Calculations on Sr2Au4ZnGe3 (space group P-4m2) with DFT (r2SCAN) yield a theoretical band gap of 0.00 eV. With hybrid DFT (HSE06), we obtain for C10H8CuN2O6PV (space group #2) a theoretical lowest direct bandgap of 3.74 eV. With DFT (r2SCAN), we obtain for La1 Rh4 Sn2 Y1 (space group #187) a V_zz at the Sn nucleus of 14.5 ×10²¹ V/m² and a (V_xx − V_yy)/V_zz at the Sn site of 0.00. Calculations on Ge1 Mg4 Sn1 (space group #123) with DFT (r2SCAN) yield a G-modulus of 41.8 GPa, a Young's modulus (Y) of 98.1 GPa, a Poisson's ratio σ of 0.17, a calculated density of 3.38 g/cm3, a bulk modulus B of 50.2 GPa and a universal anisotropy factor A_U of 0.00.